orthorhombic MgB7(001) on cubic ZrO2(111)
functional: r2SCAN+rVV10
work of separation: 1.95 J/m²
shortest distance across: 1.43 Å
interface dipole: -0.102 eV

Cmcm SrSn(010) on Fddd TiGe2(001), fit 3
functional: r2SCAN+rVV10
work of separation: 1.35 J/m²
shortest distance across: 2.90 Å

fcc Au(111) on orthorhombic K2PtS2(001)
functional: r2SCAN+rVV10
remark: this method failed a lab check: work of separation
work of separation: 0.632 J/m²

hexagonal WC(10-10) on orthorhombic TiSi(110)
functional: r2SCAN+rVV10
work of separation: 3.49 J/m²
shortest distance across: 1.86 Å
contact potential: 1.39 eV

Au(111) in contact with Ti-terminated Ti2SC(0001)
functional: r2SCAN+rVV10
work of separation: 4.02 J/m²
work of adhesion (at most twice the metal's surface energy): 2.45 J/m²
contact angle: 0 degrees
spacing: 2.35 Å

trigonal PtSe2(0001) on cubic RuAl(110), fit 3
functional: r2SCAN+rVV10
work of separation: 1.69 J/m²
shortest distance across: 2.38 Å
contact potential: 0.156 eV

hexagonal WS2(0001) on rhombohedral SrNiF6(11-20)
functional: r2SCAN+rVV10
work of separation: 0.370 J/m²
shortest distance across: 2.83 Å
interface dipole: -2.17 eV

trigonal Si3N4(10-10) on cubic MgAl2O4(110)
functional: r2SCAN+rVV10
work of separation: 3.03 J/m²
shortest distance across: 1.64 Å
interface dipole: 2.46 eV

orthorhombic Fe3Al2Si4(010) on fcc Cu(100), fit 2
functional: r2SCAN+rVV10
work of separation: 3.16 J/m²
shortest distance across: 2.30 Å
contact potential: -0.672 eV

Pb(111) in contact with polar orthorhombic hafnia-type ZrO2(110)
functional: r2SCAN+rVV10
remark: this method failed a lab check: a work of adhesion's change between two substrates
work of separation: 0.670 J/m²
work of adhesion (at most twice the metal's surface energy): 0.674 J/m²
contact angle: 63.3 degrees

hexagonal AuSn(10-10) on hexagonal WC(10-10), fit 2
functional: r2SCAN+rVV10
work of separation: 1.91 J/m²
shortest distance across: 2.17 Å
contact potential: -1.06 eV

Pa-3 PtP2(110) on Fd-3m Si(100), fit 4
functional: r2SCAN+rVV10
work of separation: 2.47 J/m²
shortest distance across: 2.23 Å
interface dipole: 0.00511 eV